With PBEsol, we obtain for InCuSiGeO6 (space group R3) a volume of 9 Å³/atom.
Calculations on MgCu2SiSe4 (space group Pmn21) (+1.2% uniaxial strain along [010]) with r2SCAN+D3(BJ)-ATM yield a theoretical band gap of 1.4 eV.
Calculations on Pb2Sn2S3Se (space group R3m) with PET-OMAD-S (machine-learned potential) (remark: without LO-TO splitting) yield a highest zone-center phonon of 216 cm-1.
With SCAN+rVV10, we obtain for FeCo2Ga (space group Fm-3m) (-0.75% uniaxial strain along [111]) a density of states within about 0.2 eV of the Fermi level of 0.312 states/eV per atom, a mean Fermi velocity of 5.712 10⁵ m/s, a spin polarisation near the Fermi level of 24.13 %, a largest spin moment on one atom of 2.874 μB, an energy relative to the unstrained cell of 0.800 meV/atom and a uniaxial stress, positive in tension of -2.972 GPa.
With PBEsol, we obtain for TaMn (space group Pm-3m) a density of states within about 0.2 eV of the Fermi level of 0.279 states/eV per atom, a mean Fermi velocity of 6.221 10⁵ m/s, a shear modulus (Hill average) of 117.1 GPa, a Young's modulus (Hill average) of 305.6 GPa, an elastic constant C11 of 502.3 GPa and an elastic constant C12 of 140.3 GPa.
Calculations on ordered In0.25Ga0.75As (space group Pmm2) (-1% biaxial strain parallel to (010)) with PET-OMAD-S (machine-learned potential) yield a lowest optical phonon at the zone centre (negative if imaginary) of 47.77 cm⁻¹.
With PBEsol, we obtain for Ti2Si (space group P63/mmc) a volume of 15 Å³/atom.
With MS-PBEl, we obtain for Al5CuRu4 (space group P4/mmm) a density of states within about 0.2 eV of the Fermi level of 0.562 states/eV per atom.